{"formula": "interstitial H at the asymmetric 52.2° grain boundary (3 -4 0)/(2 -11 10) (Σ75) in bcc Mo", "case": "site ranked 107 of 210 from the most stable by a learned potential, 0.67 solute atoms per nm²", "xc": "DFT-PBEsol", "remark": "not checked against measurements", "segregation energy vs. lowest-energy bulk site in Mo (E_seg < 0: bound) [eV]": -0.23}